Simulation summary

RPBE//rev-vdW-DF2 predicts that the reaction MoF5* → MoF4* + F* on Si-terminated tetragonal MoSi2(112) precovered with 3.2 N(CH3)2 per nm² (1.24 nm² cell) (remark: an adsorbed state may be short-lived; it may split as it lands; no saddle, as the path falls straight to the products; further bonds break past the saddle) has an energy of the highest point on the proposed path relative to the adsorbed reactant of 0.37 eV.